Calculated properties

[PBE] hexagonal tungsten disilicide: elastic stiffness c44 = 137.1 GPa
[LDA] MnHg (#221): electronic density of states near the Fermi level (within about 0.4 eV) = 0.682 states/eV per atom, highest spin moment of any atom = 3.339 μB [experiment: ordered moment 3.9 μB (for Mn, neutron diffraction)]